Computed values

| Compound | System | Functional | Remark | Result |
|---|---|---|---|---|
| gaseous NF3 | name: nitrogen trifluoride | G0W0@ωB97X-D3(BJ)//ωB97X-D3(BJ) | not checked against measurements | ionisation energy of occupied level 5, counted from the highest, degenerate levels grouped 20.3 eV; ionisation energy of occupied level 6, counted from the highest, degenerate levels grouped 21.5 eV; ionisation energy of occupied level 7, counted from the highest, degenerate levels grouped 27.1 eV; ionisation energy of occupied level 8, counted from the highest, degenerate levels grouped 39.4 eV |
| w-AlN | complex formed by a H interstitial and Zr incorporated on the Al sublattice, charge +1, spin 1/2, about Cs symmetry, nucleus: Al with 4 N at 1.88 to 1.90 Å, 4.06 Å from the atom with the most spin | PBEsol on HSE06 geometries | this charge is never the stable one | ²⁷Al quadrupolar coupling constant 2.97 MHz; local spin population from Voronoi analysis 0.010 electrons |